Simulation summary

With r²SCAN, we obtain for Ga6Fe6Y (Immm, No. 71) a Δa/a_0 in percent at a ΔV/V_0 of 1% of 0.32, an axial strain ε_b (%) at a volume strain of 1% of 0.34 and a percent expansion of the c axis for 1% volume expansion of 0.34. Calculations on Ag6GeO8S (I4_1/amd, No. 141) with r²SCAN yield a Δa/a_0 in percent at a ΔV/V_0 of 1% of 0.38 and a percent expansion of the c axis for 1% volume expansion of 0.25. Calculations on vanadium(II) sulfide (VS) (Cmcm, No. 63) with r²SCAN yield a Δa/a_0 in percent at a ΔV/V_0 of 1% of 0.42, an axial strain ε_b (%) at a volume strain of 1% of 0.38 and a percent expansion of the c axis for 1% volume expansion of 0.20. Calculations on Al3Pd2La (P6/mmm, No. 191) with r²SCAN yield a Δa/a_0 in percent at a ΔV/V_0 of 1% of 0.37 and a percent expansion of the c axis for 1% volume expansion of 0.25. Calculations on ordered W0.25Mo0.75S2 (P-6m2, No. 187) with r2SCAN+rVV10 yield a Δa/a_0 in percent at a ΔV/V_0 of 1% of 0.10 and a percent expansion of the c axis for 1% volume expansion of 0.80. Calculations on titanium(III) oxide chloride (TiOCl) (Pmmn, No. 59) with r2SCAN+U+rVV10 yield a Δa/a_0 in percent at a ΔV/V_0 of 1% of 0.11, an axial strain ε_b (%) at a volume strain of 1% of 0.05 and a percent expansion of the c axis for 1% volume expansion of 0.84. Calculations on ZrTe (P-6m2) with r²SCAN yield a Δa/a_0 in percent at a ΔV/V_0 of 1% of 0.43 and a percent expansion of the c axis for 1% volume expansion of 0.15. With r²SCAN, we obtain for Ta2V2C3 (C2/m) a Δa/a_0 in percent at a ΔV/V_0 of 1% of 0.31, an axial strain ε_b (%) at a volume strain of 1% of 0.31 and a percent expansion of the c axis for 1% volume expansion of 0.39. With r2SCAN+rVV10, we obtain for Sb3AsS6 (P2_1/m, No. 11) a Δa/a_0 in percent at a ΔV/V_0 of 1% of 0.29, an axial strain ε_b (%) at a volume strain of 1% of 0.11 and a percent expansion of the c axis for 1% volume expansion of 0.65. Calculations on SrSn4(PO4)6 (R-3) with r²SCAN yield a Δa/a_0 in percent at a ΔV/V_0 of 1% of 0.47 and a percent expansion of the c axis for 1% volume expansion of 0.07. With r2SCAN+U, we obtain for MnNiF6 (R-3, No. 148) a Δa/a_0 in percent at a ΔV/V_0 of 1% of 0.50 and a percent expansion of the c axis for 1% volume expansion of 0.00. With r²SCAN, we obtain for AlPd2Sr2 (Fdd2, No. 43) a Δa/a_0 in percent at a ΔV/V_0 of 1% of 0.38, an axial strain ε_b (%) at a volume strain of 1% of 0.22 and a percent expansion of the c axis for 1% volume expansion of 0.40. Calculations on zavaritskite (bismuthyl fluoride) (P4/nmm, No. 129) with r²SCAN yield a Δa/a_0 in percent at a ΔV/V_0 of 1% of 0.25 and a percent expansion of the c axis for 1% volume expansion of 0.49. Calculations on ordered GeTe0.5Se0.5 (Pm, No. 6) with r2SCAN+rVV10 yield a Δa/a_0 in percent at a ΔV/V_0 of 1% of 0.55, an axial strain ε_b (%) at a volume strain of 1% of 0.13 and a percent expansion of the c axis for 1% volume expansion of 0.36. With r²SCAN, we obtain for CaBa2C6O6N6 (R-3, No. 148) a Δa/a_0 in percent at a ΔV/V_0 of 1% of 0.11 and a percent expansion of the c axis for 1% volume expansion of 0.78. Calculations on chromium tetraphosphide (CrP4) (C2/c, No. 15) with r²SCAN yield a Δa/a_0 in percent at a ΔV/V_0 of 1% of 0.20, an axial strain ε_b (%) at a volume strain of 1% of 0.30 and a percent expansion of the c axis for 1% volume expansion of 0.57. With r2SCAN+U, we obtain for Ca3Mn2O7 (I4/mmm) a Δa/a_0 in percent at a ΔV/V_0 of 1% of 0.33 and a percent expansion of the c axis for 1% volume expansion of 0.34. Calculations on PbZrO3 (I4/mcm) with r²SCAN yield a Δa/a_0 in percent at a ΔV/V_0 of 1% of 0.39 and a percent expansion of the c axis for 1% volume expansion of 0.23. With r²SCAN, we obtain for ordered CuBSe1.5S0.5 (C2, No. 5) a Δa/a_0 in percent at a ΔV/V_0 of 1% of 0.33, an axial strain ε_b (%) at a volume strain of 1% of 0.31 and a percent expansion of the c axis for 1% volume expansion of 0.35. With r2SCAN+U, we obtain for Mg2TaMoO6 (R3) a Δa/a_0 in percent at a ΔV/V_0 of 1% of 0.31 and a percent expansion of the c axis for 1% volume expansion of 0.38. With r²SCAN, we obtain for Ta7BiO19 (P-6c2, No. 188) a Δa/a_0 in percent at a ΔV/V_0 of 1% of 0.33 and a percent expansion of the c axis for 1% volume expansion of 0.34. Calculations on Sb2Te2S (R-3m, No. 166) with r2SCAN+rVV10 yield a Δa/a_0 in percent at a ΔV/V_0 of 1% of 0.15 and a percent expansion of the c axis for 1% volume expansion of 0.70. Calculations on Mg4Sb2O9 (P-3c1, No. 165) with r²SCAN yield a Δa/a_0 in percent at a ΔV/V_0 of 1% of 0.32 and a percent expansion of the c axis for 1% volume expansion of 0.37. Calculations on CaHPO3·H2O (P2_1/c, No. 14) with r2SCAN+rVV10 yield a Δa/a_0 in percent at a ΔV/V_0 of 1% of 0.65, an axial strain ε_b (%) at a volume strain of 1% of 0.25 and a percent expansion of the c axis for 1% volume expansion of 0.14. Calculations on Co2YGe2 (I4/mmm, No. 139) with r²SCAN yield a Δa/a_0 in percent at a ΔV/V_0 of 1% of 0.36 and a percent expansion of the c axis for 1% volume expansion of 0.28. With r2SCAN+rVV10, we obtain for chalcopyrite-type zinc tin antimonide a Δa/a_0 in percent at a ΔV/V_0 of 1% of 0.34 and a percent expansion of the c axis for 1% volume expansion of 0.32. Calculations on FeCeGe3 (I4mm, No. 107) with r²SCAN yield a Δa/a_0 in percent at a ΔV/V_0 of 1% of 0.42 and a percent expansion of the c axis for 1% volume expansion of 0.17. With r²SCAN, we obtain for W3Ti (Immm, No. 71) a Δa/a_0 in percent at a ΔV/V_0 of 1% of 0.30, an axial strain ε_b (%) at a volume strain of 1% of 0.31 and a percent expansion of the c axis for 1% volume expansion of 0.39. Calculations on Bi4PbTe7 (P-3m1, No. 164) with r2SCAN+rVV10 yield a Δa/a_0 in percent at a ΔV/V_0 of 1% of 0.18 and a percent expansion of the c axis for 1% volume expansion of 0.64. Calculations on Al9Ni2Ba (P6/mmm, No. 191) with r²SCAN yield a Δa/a_0 in percent at a ΔV/V_0 of 1% of 0.33 and a percent expansion of the c axis for 1% volume expansion of 0.34. With r2SCAN+rVV10, we obtain for TbCsSiS4 (P2_12_12_1, No. 19) a Δa/a_0 in percent at a ΔV/V_0 of 1% of 0.34, an axial strain ε_b (%) at a volume strain of 1% of 0.24 and a percent expansion of the c axis for 1% volume expansion of 0.42. Calculations on 2H-tantalum(IV) selenide (P6_3/mmc, No. 194) with r2SCAN+rVV10 yield a Δa/a_0 in percent at a ΔV/V_0 of 1% of 0.14 and a percent expansion of the c axis for 1% volume expansion of 0.73.